Calculated properties

Compound & Space group & Theory & Incompressibility [GPa] \\
\hline
MgGeAs₂O₈ & C2/m & MACE-MPA-0+D3(BJ) (machine-learned potential) & 80 \\